DFT results

r2SCAN, Reuss's bound at 300 K run on B2 Ca1 Hf1 O6 [#148] finished: bulk modulus (Reuss bound) at 300 K calculated with r²SCAN = 112.8 GPa